DFT results

Calculations on FeCoSi(010) surface (space group Pnma) (5.6 Å thick layer) with HISS (remark: doubtful) yield an E_vac − EF of 4.6 eV.
With LDA, we obtain for IrNi5(010) surface (space group Amm2) (5.1 Å thick layer) an E_vac − EF of 4.5 eV.